We ran HSE06 hybrid DFT on MnGdCsS3 (No. 63) and found that its computed Eg^dir is 3.13 eV.

We ran HSE06 hybrid DFT on CuGa2AsSe2 (Cmc21) and found that its computed Eg^dir is 0.90 eV and its computed Eg^SOC is 0.86 eV.

When SrSbO2Br (No. 63) is calculated with HSE06 hybrid DFT, the computed Eg^dir is 4.09 eV, the computed Eg^SOC is 3.92 eV and the computed SOC-corrected minimum direct gap is 4.07 eV.

When Rb3SeF (Pm-3m) is calculated with r²SCAN+rVV10, the computed Eg^dir is 2.65 eV.

When CuCeRb2F8 (No. 2) is calculated with HSE06 hybrid DFT, the computed Eg^dir is 3.14 eV.

When CsPO2N2H4 (P43212) is calculated with HSE06 hybrid DFT, the computed Eg^dir is 6.36 eV and the computed Eg^SOC is 6.36 eV.

When VSnSrO5 (No. 15) is calculated with r²SCAN+U, the computed Eg^dir is 1.22 eV and the computed Eg^SOC is 1.15 eV.

We ran HSE06 hybrid DFT on C13H13N3OS (No. 4) and found that its computed Eg^dir is 2.93 eV and its computed Eg^SOC is 2.93 eV.